1. Cu2O6RhTi (space group P-1): DFT (r2SCAN) formation energy -1.5 eV per atom
2. Ca3La2N4 (space group P-3m1): DFT (r2SCAN) volume 19 Å³ per atom
3. F7Mn2Mo (space group C2221), (111)-oriented surface: DFT (r2SCAN) (remark: may be polar) surface energy 0.7 J/m²
4. GeLaO6P (space group P2/c): r2SCAN+rVV10 formation energy -2.7 eV per atom
5. CoMnO5Y (space group P21/c): r2SCAN+U volume 10 Å³ per atom
6. La2Zr2O7 (space group Fd-3m): DFT (r2SCAN) net magnetic moment 0.0 μB per atom
7. GaMo2O6 (space group P42/mnm): DFT (r2SCAN) volume 11 Å³ per atom
8. CrNd3SbTb3Te (space group P-6), double counting: fixed, bands: r2scan, kelvin: 600: r2SCAN+DMFT at 600 K with a fixed double counting (remark: 4f levels left out) magnetic ions' share of the states at the poorer edge of the gap by DMFT, taken as 0 if there is no gap or a wide band sets it 0.00 %
9. HfNSc2 (space group C2/m): DFT (r2SCAN) formation energy -1.1 eV per atom
10. ordered NaHg0.5Zn0.5Br2 (space group I-42m): hybrid DFT (HSE06) calculated band gap 3.6 eV
11. Zr2NiN (space group Cmcm): DFT (r2SCAN) net magnetic moment 0.0 μB per atom
12. MgZrTe3 (space group I41/amd): r2SCAN+rVV10 formation energy -1.0 eV per atom
13. NaLi2Ti3H3F18 (space group P1): hybrid DFT (HSE06) calculated band gap 6.7 eV
14. ordered BaGe0.5Si0.5P2 (space group P2/c): DFT (r2SCAN) volume 25 Å³ per atom
15. BiO4Si2 (space group P2221): r2SCAN+rVV10 volume 17 Å³ per atom
16. As4CsSr4Y (space group P63/mmc): DFT (r2SCAN) density 3.94 g/cm³, energy above competing phases 296 meV/atom, cohesive energy 3.39 eV/atom